Simulation summary

Task: estimate the r2SCAN0 result for Ni at the Mg position (Ni_Mg) (site 1 of 2) in rhombohedral Co1 Mg2 O6 W1 in R3, rhombohedral (1 in 8).
Answer: computed widest gap near the Fermi level 4.704 eV, computed gap between filled and empty levels 4.704 eV, net spin moment of the cell 14 μB and largest spin moment on one atom 2.697 μB